First-principles data

*C2H2 → *CHC + *H on the N/Ti-terminated TiN(100) facet by RPBE//rev-vdW-DF2 -> activation barrier from the adsorbed reactant 0.81 eV, energy of the transition state relative to the gas-phase reactant 0.82 eV
aqueous-phase reaction SiH(GeH3)2-SiH3 + F⁻ (Si–Si cleavage, SiGe cluster model), with 3 extra explicit water molecules and 1 M etchant, via an associative route by r2SCAN-D4/SMD//B3LYP-D4 (remark: this method missed its lab check; the vibrations don't confirm a saddle) -> Gibbs energy of the first transition state relative to the separated reactants (Si-F forms, 25 °C) 56.6 kJ/mol
bare C54 TiSi2(001) surface, reaction HfCl4 → HfCl3* + Cl* at a full inhibitor layer of butanal (bound by butanal → C4H7O* + H*; 3.8 per nm²), less one molecule per cell,, 1.57 nm² slab cell, gas phase at 10 Pa by transition-state theory on rev-vdW-DF2//r2SCAN+rVV10 (remark: not checked against measurements; other bonds change too; the inhibitors move aside, over an unknown barrier; the product can fall back, so it assumes a further step that takes 1 s; the slab has a lower form; with estimated vibrations) -> log10 of the net rate per site in s⁻¹, ignoring competing reactions (150 °C) 4.0, log10 of the net rate per site in s⁻¹, ignoring competing reactions (250 °C) 3.4, log10 of the net rate per site in s⁻¹, ignoring competing reactions (350 °C) 1.6
Mg-substituted polar orthorhombic Hf0.5Zr0.5O2 with Mg on 3.12% of cation sites, having compensating vacancies on 1.56% and uncompensated vacancies on 3.12% of its O sites, zero external stress, one Zr16Hf15MgO61 SQS supercell, one domain, index 1 for the long axis and 3 for the polar axis, pointing along P relative to fluorite by r2SCAN+rVV10 (remark: not checked against measurements) -> elastic constant C44 79 GPa, elastic constant C55 80 GPa, elastic constant C66 116 GPa
ZnS (F-43m), slip by 1/2[1-10] on (111), in the shuffle set, with 10×10²⁰ free holes per cm³ by HSE06 on r2SCAN geometries (remark: not checked against measurements) -> unstable stacking fault energy (also relaxed sideways) 814 mJ/m²
low-density a-InGaZnO4 (ρ = 5.24 g/cm³), O atom (bonded to 1 In, 1 Ga and 1 Zn at 1.83 to 2.19 Å), defect-free, melt-quenched sample 7 by DFT (r2SCAN) (remark: such values missed their lab check; a learned potential made the glass) -> quadrupole coupling C_Q of ¹⁷O 5.33 MHz, field-gradient asymmetry η 0.10
Si, vacancy-assisted diffusion of substitutional germanium on silicon sites, path: the lowest for long-range travel, charge 0 by DFT (r2SCAN) (remark: a rival form or path lies close; this method missed its lab check) -> migration barrier at a hydrostatic volume change of -1.5% 0.489 eV, migration barrier at a hydrostatic volume change of +1.5% 0.580 eV, migration barrier at -2% biaxial strain in the (001) plane in the most favourable orientation 0.927 eV, migration barrier at +2% biaxial strain in the (001) plane in the most favourable orientation 0.791 eV, migration barrier at -1% strain under uniaxial stress along [110] in the most favourable orientation 0.555 eV, migration barrier at +1% strain under uniaxial stress along [110] in the most favourable orientation 0.537 eV
gaseous SnMe(NH2)2⁺, singlet, cation of: diamido(methyl)tin by ωB97X-D3(BJ) -> Sn-C distance 2.092 Å, Sn-N distance (center to ligand) 1.931 Å, C-Sn-N angle 124 degrees, N-Sn-N angle 112 degrees
bcc Mo(110)/TaN(111)/bcc Mo(110) junction with 7 atomic layers of Ta-terminated rock-salt TaN, stacking sequence from the bottom, 6:5:6 surface-cell match, coherency strain at most 0.9%, relative azimuthal rotation of close-packed rows between neighbours 19° then 19° by r2SCAN + Landauer transport (remark: this method missed its lab check on sharp joins of pure metals; an idealized interface) -> specific resistance 2.04 fΩ m², mean electron reflection probability 70.5 %, Landauer conductance per area 0.3464 ×10¹⁵ S/m²
rutile cell of 16 TiO2 formula units with 1 Ti replaced with Mg and 2 H inserted interstitially, most favorable arrangement found, cell and ions relaxed, space group P-1, axes referred to ideal rutile, a ≤ b by PBEsol on r2SCAN+rVV10 geometries (remark: this method missed its lab check; the rutile cell can't hold a distortion that may lower it) -> optical permittivity along a 6.61, optical permittivity along b 6.70, optical permittivity along c 7.96
amorphous SiO2 surface bearing 4.1 OH groups per nm², reaction O-H* + SiHMe(OEt)2 → O-SiHMe(OEt)* + EtOH (first ligand exchange), in-plane supercell area 1.45 nm² by r2SCAN+rVV10 (remark: one patch of a glass that a learned potential made) -> length of the new Si-O bond in the product 1.63 Å
gaseous Co(CO)(NO)(NCMe)⁻, doublet, anion of: (acetonitrile)(carbonyl)(nitrosyl)cobalt by ωB97X-D3(BJ) (remark: the ion is at best metastable) -> zero-point energy 1.654 eV
Re at the Σ19 (116)[1-10] symmetric tilt grain boundary in bcc Mo, substituting on the most compressed Mo site, one solute atom per 0.61 nm² by DFT (r2SCAN) (remark: this method missed its lab check) -> segregation energy from a substitutional site in bulk Mo (negative if bound) -0.51 eV
the reaction CHOH* → COH* + H* on Pt(111) by harmonic transition-state theory on optB88-vdW//rev-vdW-DF2 (remark: the same calculation in rev-vdW-DF2 missed its lab check on barriers) -> log10 of the forward rate constant in s⁻¹ (200 °C) 7.7, log10 of the forward rate constant in s⁻¹ (300 °C) 8.7, log10 of the forward rate constant in s⁻¹ (400 °C) 9.3, log10 of the backward rate constant in s⁻¹ (300 °C, per site at unit coverages) 2.8
silicon nitride Si-N scission by OH⁻ with N(CH3)4⁺ (aqueous, cluster model Si(NHSiH3)3-NH2), associative reaction path, 1 M etchant as a preformed complex, 3 added explicit waters by PBE0-D3(BJ)/SMD//B3LYP-D4 (remark: this method missed its lab check; ωB97M-V's Si-N barriers are far below those from measured etch rates) -> Gibbs energy barrier at 25 °C (largest rise from the reactants or any minimum reached first) 50.7 kJ/mol, log10 of the Eyring rate per bond in s⁻¹ (25 °C, 1 mol/L of preassociated etchant) 3.9
the reaction Al(CH3)(Cp)* → Al(CH3)* + (Cp)* on Al-terminated θ-CuAl2(001) by harmonic transition-state theory on RPBE//rev-vdW-DF2 (remark: a bond is so stretched that an adsorbate may be little more than its pieces) -> log10 of the forward rate constant in s⁻¹ (200 °C) 12.4, log10 of the forward rate constant in s⁻¹ (300 °C) 12.4, log10 of the forward rate constant in s⁻¹ (400 °C) 12.3
all-amorphous Al2O3-on-InGaZn4O7 stack, O atom (bonded to 2 Al at 1.80 to 1.88 Å and 1 Zn at 1.90 Å; 2.8 Å from the defect's centre; 0.1 Å into the amorphous InGaZn4O7 from the interface) at C on O's site with added H (charge +4; spin moment 1 μB; 1.6 Å into the amorphous InGaZn4O7 from the interface) in a stack by r2SCAN ΔSCF on HSE06 geometries (remark: atoms' shifts narrowly missed their lab check; one small model of the interface; the mean of any spin-split line; includes a wider rearrangement of the stack; a lower structure may be missing) -> core-level O 1s binding-energy shift (relative to the mean line inside the amorphous InGaZn4O7 without the defect) 0.90 eV
CH_ad → Cad + H_ad on Co/Si-terminated CoSi2(110) by optB88-vdW//rev-vdW-DF2 (remark: not checked against measurements) -> reaction energy (each species adsorbed separately) 0.91 eV
YAG (Y3Al5O12) (Ia-3d), C on O's site by r2SCAN with HSE06 band edges (remark: a charge may not be stable; the host's gap may be too narrow) -> transition level above valence band (+2/+1) 2.66 eV, transition level below conduction band (+2/+1) 3.59 eV
anatase GeO2, stress-free, space group I41/amd, the ideal anatase cell's axes a ≤ b by DFT (PBEsol) -> lattice constant a 3.723 Å, lattice constant b 3.723 Å, lattice constant c 9.089 Å, volume per formula unit 31.50 Å³
single gas-phase pair of neutral Ga and Ta atoms, classical trajectories on the repulsive branch of the lowest potential curve found, at the stated c.m. energy by scalar-relativistic CCSD(T) (remark: not checked against measurements; less sure, as one determinant describes the pair poorly) -> momentum-transfer cross section (at 100 eV) 4.49 Å²
elementary step *EtCp → *cyclo[C(CHCH3)CHCHCHCH] + *H over Ru(0001) by r2SCAN+rVV10//rev-vdW-DF2 (remark: not checked against measurements) -> reaction energy (each species adsorbed separately) -0.68 eV
gas-phase reaction MoEt5 → MoEt4 + Et by r2SCAN-D4//PBE0-D3(BJ) -> bond dissociation enthalpy at 298 K 102.6 kJ/mol
GaN, rhodium substituting for gallium (RhGa), +2 charge state, 1 × 10²⁰ defects per cm³, excluding scattering by free carriers, isotropic average by r2SCAN + T-matrix and Boltzmann transport (remark: this method missed its lab check on dopants that give free carriers; the defect's scattering is probably a little low) -> lattice thermal conductivity at 200 K 200 W/(m K), lattice thermal conductivity at 400 K 98.4 W/(m K), lattice thermal conductivity at 600 K 68.9 W/(m K)